{"formula": "B3PN2", "sg": "Cmcm", "xc": "r2SCAN+rVV10", "highest Gamma-point phonon wavenumber of the calculated cell [cm-1]": 1221}
{"formula": "CdGe3I8", "sg": "R-3m", "xc": "r2SCAN+rVV10", "highest Gamma-point phonon wavenumber of the calculated cell [cm-1]": 171.7, "mixing energy relative to GeI2 and CdI2 in the R-3m structure [meV/atom]": 3.488}
{"formula": "roquesite (CuInS2)", "xc": "GGA-PBEsol", "highest Gamma-point phonon wavenumber of the calculated cell [cm-1]": 319.2}
{"formula": "Al4TeSe3At4", "sg": "P1", "xc": "rVV10", "highest Gamma-point phonon wavenumber of the calculated cell [cm-1]": 377.9, "mixing energy relative to AlSeAt and AlTeAt in the C2/m structure [meV/atom]": 5.687}
{"formula": "CuInSSe", "sg": "Cc", "xc": "HSE", "highest Gamma-point phonon wavenumber of the calculated cell [cm-1]": 312.3}
{"formula": "In2PBi", "sg": "I-42d", "xc": "vdW-DF2", "highest Gamma-point phonon wavenumber of the calculated cell [cm-1]": 251.7}
{"formula": "WGaS4", "sg": "C2/m", "xc": "GGA-PBEsol", "remark": "doubtful: differences from other cells or methods may come from unequal k-meshes, smearings or other settings", "highest Gamma-point phonon wavenumber of the calculated cell [cm-1]": 434.0}
{"formula": "ZnPbSn2S2Se2", "sg": "P2/m", "xc": "r²SCAN", "highest Gamma-point phonon wavenumber of the calculated cell [cm-1]": 251.3}
{"formula": "Cs2NiF5", "sg": "P4/mmm", "case": "-3.6% uniaxial strain along [001]", "xc": "PET-OMat-S (machine-learned potential)", "highest Gamma-point phonon wavenumber of the calculated cell [cm-1]": 537.7}
{"formula": "Rh2SbAsSe2", "sg": "P2_1", "xc": "HSE", "highest Gamma-point phonon wavenumber of the calculated cell [cm-1]": 280.8, "mixing energy relative to RhSbSe and RhAsSe in the P213 structure [meV/atom]": 27.27}
{"formula": "Ba3As2P4N8O6", "sg": "P-1", "xc": "r²SCAN", "highest Gamma-point phonon wavenumber of the calculated cell [cm-1]": 1181, "mixing energy relative to Ba3P6N8O6 and Ba3As6N8O6 in the P-3 structure [meV/atom]": -1.046}
{"formula": "CdCl3", "sg": "C2", "xc": "GGA-PBEsol", "highest Gamma-point phonon wavenumber of the calculated cell [cm-1]": 288.3}
{"formula": "MgCd2HgO4", "sg": "Cmmm", "xc": "HSE", "highest Gamma-point phonon wavenumber of the calculated cell [cm-1]": 494.9}
{"formula": "LaCo3Al2", "sg": "P6/mmm", "xc": "HSE", "remark": "doubtful", "highest Gamma-point phonon wavenumber of the calculated cell [cm-1]": 366.1}
{"formula": "trigonal Li2ZrF6", "xc": "GGA-PBEsol", "highest Gamma-point phonon wavenumber of the calculated cell [cm-1]": 570.9}
{"formula": "HfGeO4", "sg": "I4_1/amd", "xc": "r2SCAN+D3(BJ)", "highest Gamma-point phonon wavenumber of the calculated cell [cm-1]": 928.9}
{"formula": "SrPdFeGe2", "sg": "F222", "xc": "SevenNet-l3i5 (machine-learned potential)", "highest Gamma-point phonon wavenumber of the calculated cell [cm-1]": 199.1}
{"formula": "Al3GaC2O2", "sg": "Fmm2", "xc": "HSE", "highest Gamma-point phonon wavenumber of the calculated cell [cm-1]": 826.9, "mixing energy relative to Al2CO and Ga2CO in the P-4m2 structure [meV/atom]": -13.03}
{"formula": "PtPdAgIn", "sg": "Cmm2", "xc": "PET-MAD-S 1.6 (machine-learned potential)", "highest Gamma-point phonon wavenumber of the calculated cell [cm-1]": 181.4}
{"formula": "TaNbV2Al2", "sg": "Imm2", "xc": "SevenNet-0 (machine-learned potential)", "remark": "doubtful: it relaxed to a cell whose proportions differ from the given one's by over 8%", "highest Gamma-point phonon wavenumber of the calculated cell [cm-1]": 393.2, "mixing energy relative to TaVAl and NbVAl in the Imma structure [meV/atom]": 1.138}
{"formula": "HfS2", "sg": "Pbcn", "xc": "r²SCAN", "highest Gamma-point phonon wavenumber of the calculated cell [cm-1]": 405.1}
{"formula": "NaLi2BrI2", "sg": "I4/mmm", "xc": "GGA-PBEsol", "highest Gamma-point phonon wavenumber of the calculated cell [cm-1]": 179.1}
{"formula": "MnO", "sg": "R3m", "case": "on the lattice of CoO", "xc": "r²SCAN", "highest Gamma-point phonon wavenumber of the calculated cell [cm-1]": 582.0, "largest local spin magnetic moment μ_spin [μB]": 3.870, "expt.": "unstrained MnO (rock-salt, Fm-3m): ordered moment = 4.7 μB (for Mn)"}
{"formula": "CdInSbS", "sg": "Cm", "xc": "GGA-PBEsol", "highest Gamma-point phonon wavenumber of the calculated cell [cm-1]": 272.0}
{"formula": "Cs4Ca2MgZnAs4", "sg": "I-42m", "xc": "HSE", "highest Gamma-point phonon wavenumber of the calculated cell [cm-1]": 264.5, "mixing energy relative to Cs2CaMgAs2 and Cs2CaZnAs2 in the P-4m2 structure [meV/atom]": 2.582}
{"formula": "Cs3RbAuBr3", "sg": "Amm2", "xc": "r²SCAN", "highest Gamma-point phonon wavenumber of the calculated cell [cm-1]": 85.60, "mixing energy relative to Cs4AuBr3 and Rb4AuBr3 in the Cmmm structure [meV/atom]": 4.252}
{"formula": "K2Li4BiAs", "sg": "Pmm2", "xc": "HSE", "highest Gamma-point phonon wavenumber of the calculated cell [cm-1]": 429.5, "mixing energy relative to KLi2As and KLi2Bi in the Pmmn structure [meV/atom]": 11.79}
{"formula": "CoNiHg2", "sg": "P4/mmm", "xc": "MACE-MPA-0 (machine-learned potential)", "highest Gamma-point phonon wavenumber of the calculated cell [cm-1]": 167.3}
{"formula": "SnZrI6", "sg": "R-3", "xc": "PET-OMAD-S (machine-learned potential)", "highest Gamma-point phonon wavenumber of the calculated cell [cm-1]": 159.6}
{"formula": "Ag3InGa2Te6", "sg": "C2", "xc": "BEEF-vdW", "highest Gamma-point phonon wavenumber of the calculated cell [cm-1]": 193.8}
{"formula": "β-Cu2HgI4", "xc": "GFN1-xTB (tight binding)", "highest Gamma-point phonon wavenumber of the calculated cell [cm-1]": 181.3}
{"formula": "BeC2", "sg": "P4_2/mnm", "xc": "rVV10", "highest Gamma-point phonon wavenumber of the calculated cell [cm-1]": 1945}